Computed values

HISS gives Cl on O's site in amorphous In-Ga-Zn oxide (In:Ga:Zn = 1:3:6) (at an O site originally bonded to Ga at 1.85 Å, Zn at 1.96 Å, Zn at 2.05 Å, In at 2.63 Å, Fermi level at the conduction band minimum, against ½Cl2 and ½O2) (remark: a learned potential made the glass; not checked against measurements; one site in one model) a defect formation energy E^f[X^q] for q = +1 of 2.27 eV and a defect formation energy E^f[X^q] for q = -1 of 3.17 eV.
ωB97M-V//ωB97X-D3(BJ) predicts that the gas-phase ion-pair formation e⁻ + SiMeF2 → SiF2⁻ + CH3⁺ + e⁻ (remark: not checked against measurements) has a thermodynamic energy threshold E<sub>thr</sub> at 0 K of 11.17 eV.